Simulation summary

* BaLa₃Ru₇IrB₈ [P-1]: DFT (r2SCAN) cell volume per atom 15.4 Å3/atom
* Pd₅PbSb [I4/mmm]: DFT-LDA cell volume per atom 16.4 Å3/atom